When interstitial O in RhSi [Pnma] (another low site, O next to 1 Si and 3 Rh, 1.20 Å from the nearest ideal Si site) is calculated with r2SCAN+rVV10 on rescaled r2SCAN geometries (remark: not checked against measurements), the energy relative to the most stable r2SCAN site (O with 3 Si and 1 Rh neighbors) excluding zero-point energy is 0.16 eV. When the C interstitial in AlNi [Pm-3m, No. 221] (another low site, C next to 2 Al and 4 Ni, 1.43 Å from the nearest ideal Al site) is calculated with PBEsol on rescaled r2SCAN geometries (remark: not checked against measurements), the energy relative to the most stable r2SCAN site (C with 2 Ni and 4 Al neighbors) excluding zero-point energy is 0.00 eV. When the H interstitial in AlN$_2$Ti [I4$_1$/amd, No. 141] (another low site, H next to 1 N, 1.00 Å from the nearest ideal N site) is calculated with PBEsol on rescaled r2SCAN geometries (remark: not checked against measurements), the relative energy (above r2SCAN's most stable site, which has H next to 2 Ti and 4 N and 2 Al; without zero-point energy) is 0.12 eV. When the F interstitial in Cu [Fm-3m, No. 225] (another low site, F next to 4 Cu, 1.55 Å from the nearest ideal Cu site) is calculated with r2SCAN (remark: not checked against measurements), the ZPE-uncorrected site energy measured from the r2SCAN-preferred fluorine site (6-fold coordinated by copper) is 0.01 eV. We ran r2SCAN+rVV10 on rescaled r2SCAN geometries on the H interstitial in Al$_3$Sc [Pm-3m, No. 221] (another low site, H next to 6 Al, 2.04 Å from the nearest ideal Al site) (remark: not checked against measurements) and found that its energy relative to the most stable r2SCAN site (H with 2 Al and 2 Sc neighbors) excluding zero-point energy is 0.31 eV. We ran RPBE on rescaled r2SCAN geometries on interstitial He in Ir [Fm-3m] (another low site, He next to 3 Ir, 1.62 Å from the nearest ideal Ir site) (remark: not checked against measurements) and found that its ZPE-uncorrected site energy measured from the r2SCAN-preferred helium site (4-fold coordinated by iridium) is 0.03 eV. We ran PBEsol on rescaled r2SCAN geometries on interstitial F in Mo3Si [Pm-3n] (another low site, F next to 1 Si and 3 Mo, 1.35 Å from the nearest ideal Si site) (remark: not checked against measurements) and found that its energy relative to the most stable r2SCAN site (F with 1 Si and 3 Mo neighbors) excluding zero-point energy is 0.01 eV. We ran r2SCAN on the Cl interstitial in NTa$_2$ [P-31m, No. 162] (another low site, Cl next to 6 Ta and 8 N, 2.16 Å from the nearest ideal Ta site) (remark: not checked against measurements; the lowest interstitial has a host atom off its site, which may take a high barrier to reach) and found that its ΔE without ZPE vs. the lowest-energy r2SCAN site (Cl next to 6 Ta and 1 N, host N off-lattice) is 0.03 eV.